## Pt(111) surface at 1/4 monolayer sulfur coverage
r2SCAN+rVV10 results
remark: the program warned about an electronic state; the added element's arrangement is assumed
work function: 5.18 eV

## 2H-WS2 [P63/mmc], Mo on W's site next to interstitial H, 2H polytype, at the measured lattice, charge -1, Cs symmetry, local vibrational mode: the highest of 4, mainly a stretch of S-H
GGA-PBEsol results
remark: rough, as the stretch pulls hard on its neighbours
harmonic wavenumber: 1376 cm-1